First-principles data

Q: What does DFT-r2SCAN give for trigonal Zn2Ba2O2TeSe [P3m1]?
A: The electron density of states mass is 0.32 m_e, the effective density of conduction states at 300 K is 4.6e+18 per cm³, the distance to the next conduction band is 1.32 eV, the hole mass is 0.73 m_e, the hole density of states mass is 2.1 m_e and the effective density of valence states at 300 K is 7.8e+19 per cm³.